compound & symmetry & system & method & remark & E$_{ads}$ per H atom (vs. ½ H$_2$, negative = exothermic, ZPE excluded) [eV] \\
\hline
copper dialuminide & No. 140 & unsupported (110) film with a thickness of 0.99 nm, made, 9-layer slab, Al-terminated on both sides, outermost Al–Al interlayer spacing 1.35 Å before relaxation, ordered H adlayer on the top surface at 4.9 atoms/nm² & RPBE on rescaled r²SCAN geometries & not checked against measurements & -0.20 \\
cobalt aluminide & No. 221 & unsupported (110) film with a thickness of 0.8 nm, made, 4-atomic-layer slab, ordered H adsorption on the top side at a coverage of 8.9 × 10¹⁴ atoms/cm² & DFT-PBEsol & not checked against measurements & -0.92 \\
RhAl & Pm-3m & free-standing 1.05 nm thick (110) film, 5 atomic layers, with 8 H atoms/nm² adsorbed in an ordered layer on the top face & RPBE on rescaled r²SCAN geometries & not checked against measurements & -0.26 \\
scandium trialuminide & No. 221 & unsupported (111) film with a thickness of 1.89 nm, made, 8-atomic-layer slab, ordered H adsorption on the top side at a coverage of 3.5 × 10¹⁴ atoms/cm² & RPBE on rescaled r²SCAN geometries & not checked against measurements & -0.26 \\